Crystal & Space group & System & Method & Result \\
\hline
GaBNAs & P$\bar{6}$m2 & under 1 GPa pressure & HSE06+D3(BJ) & calculated band gap 0.3 eV \\
AuAg4In3 & P-6m2 & - & PET-OMat-S (machine-learned potential) & cell volume per atom 21 Å^3/atom \\